Simulation summary

Formula	Symmetry	Theory	Remark	Relative energy E_rel (reference: P42/mnm ordering) [meV/atom]
NiTa2O6	Cmmm	HSE06	not the ground state; doubtful: it includes the strain energy of another functional's geometry	53.91
MgIr2O6	P-421m	LDA	doubtful: it includes the strain energy of another functional's geometry	74.87